PBEsol gives the (100) surface of NbW2 (No. 139) (4.8 Å thin film) a work function of 3.9 eV.
PBEsol gives the (11-20) surface of Si3CGe2 (P3m1) (5.5 Å film) a work function of 4.8 eV.
PBE predicts that the (010) surface of marcasite-type copper diselenide (9.3 Å thin film) has a work function of 5.1 eV.
PBEsol gives the (0001) surface of C40 NbSi2 (P6422) (17.5 Å film) a work function of 4.1 eV. In experiments on NbSi2 (P6222), the work function is 4.18 eV (298 K).
vdW-DF-cx gives the (001) surface of Ni3Sn2Sb2 (No. 12) (15.3 Å thin film) a work function of 4.3 eV.
WC predicts that the (11-20) surface of MgPtO2 (No. 166) (4.5 Å thin film) has a work function of 4.3 eV.
PBE gives the (100) surface of MnNbO4 (No. 119) (5.9 Å thin film) a work function of 5.9 eV.
PBE gives the (111) surface of CaF2-type cobalt disilicide (12.4 Å thin film) a work function of 5.0 eV. When CoSi2 (Fm-3m) is measured, the work function is 4.4 eV.
optB86b-vdW predicts that the (110) surface of MoPt2-type VNi2 (10.2 Å thin film) has a work function of 5.1 eV.
PBEsol gives a (100) surface slab of Mg4ZnO5 (approx. thickness: 9 Å, orientation: {211} (parent cubic basis), substitution: Cd for outermost Mg) a work function of 5.4 eV.
PBE gives a (110) surface slab of Fe (elemental iron) (≈8 Å thick, Fe → Ru substitution at the outermost Fe sites) a work function of 5.2 eV.
PBEsol predicts that the (001) surface of Ta (elemental tantalum) (No. 229) (11.5 Å thin film) has a work function of 3.9 eV. As measured, it has a work function of 4.15 eV (single crystal, (001) face).
PBE gives a phosphorus dopant on a selenium site (P_{Se}) in a sheet of NbSSe (site fraction 1/12) (remark: doubtful) a work function of 5.7 eV.
LDA predicts that the (100) surface of Si9C (No. 44) (7.3 Å thin film) has a work function of 4.9 eV.
PBEsol gives a neutral selenium vacancy defect (v_{Se}) (next to 1 Hf and 2 Zr) in a sheet of Hf2ZrS3Se3 (27 atoms per supercell) a work function of 5.0 eV.
PBE+D3(BJ) predicts that a sheet of MnBiInTe4 (R3m) (2 layers) (remark: doubtful) has a work function of 4.9 eV.